DFT results

DFT (PBEsol) gives Cu substituting for Au in Ti4AuC2As [P-6m2] (1 in 4) a substitution energy of 1.0 eV.
WC predicts that Ba on the La site (Ba(La)) in tetragonal MgLa2Si2 (magnesium lanthanum silicide) [P4/mbm] (substitution level 1/12) (remark: doubtful: it includes the strain energy of another functional's geometry) has a substitution energy of 1.1 eV.
HSE06 hybrid DFT predicts that Ti on the Sc site (Ti(Sc)) (next to 1 Pd, 4 Rh and 3 Zn) in rhombohedral intermetallic Sc4Rh2PdZn [R-3m] (substitution level 1/16) has a substitution energy of 0.7 eV.
r²SCAN+rVV10 predicts that Ni on the Cu site (Ni(Cu)) in rhombohedral intermetallic SrAu2Cu [R-3m] (substitution level 1/8) has a substitution energy of 0.4 eV.
vdW-DF-C09 gives Zn on the Li site (Zn(Li)) in rhombohedral LuLiC2O6 [R-3] (substitution level 1/4) (remark: doubtful: it includes the strain energy of another functional's geometry) a substitution energy of 4.4 eV.
PET-OMat-S (machine-learned potential) predicts that Ti on the Sn site (Ti(Sn)) in 1T-tin diselenide [P-3m1] (substitution level 1/9) (remark: doubtful: it includes the strain energy of another functional's geometry) has a substitution energy of -1.8 eV.
SOGGA gives Li on the Ge site (Li(Ge)) in beta-germanium nitride [P6_3/m] (substitution level 1/18) (remark: doubtful: it includes the strain energy of another functional's geometry) a substitution energy of 5.1 eV.
r²SCAN+D3(BJ)-ATM predicts that Cd on the Pd site (Cd(Pd)) (next to 2 Pd and 8 Ti) in tetragonal intermetallic Ti3Pd5 [P4/mmm] (substitution level 1/20) has a substitution energy of 1.1 eV.
DFT (PBEsol) gives Ge on the Cu site (Ge(Cu)) in 3R beta-CuCNS [R3m] (substitution level 1/16) a substitution energy of 2.6 eV.
r²SCAN+SOC gives In on the Sn site (In(Sn)) in rhombohedral intermetallic PtAu2Sn3 [R-3c] (substitution level 1/12) (remark: doubtful: it includes the strain energy of another functional's geometry) a substitution energy of -0.3 eV.
DFT (PBEsol) gives La on the Sr site (La(Sr)) in triclinic intermetallic Ba5Sr4Ca4 [P-1] (substitution level 1/8) a substitution energy of 0.6 eV.
rev-vdW-DF2 gives Cu on the Ir site (Cu(Ir)) in cubic intermetallic BaIr2 [P4_332] (substitution level 1/16) (remark: doubtful: it includes the strain energy of another functional's geometry) a substitution energy of 1.0 eV.